r2SCAN run on Mg2Ir2Sn (C2/c, #15) finished: mean Bader charge (Mg) = 1.61 e, mean Bader charge (Ir) = -1.77 e, mean Bader charge (Sn) = 0.32 e
r2SCAN run on Rh8Pt2Al (C2/m) finished: mean Bader charge (Rh) = -0.19 e, mean Bader charge (Pt) = -0.28 e, mean Bader charge (Al) = 2.08 e
r2SCAN+U run on Ba2Co(OH)6 (P21/c, #14) finished: mean Bader charge (Ba) = 1.63 e, mean Bader charge (Co) = 1.40 e, mean Bader charge (O) = -1.31 e, mean Bader charge (H) = 0.54 e
r2SCAN run on Y2NiIr3Ga4 (P-4m2, #115) finished: mean Bader charge (Y) = 1.84 e, mean Bader charge (Ni) = -0.29 e, mean Bader charge (Ir) = -1.57 e, mean Bader charge (Ga) = 0.33 e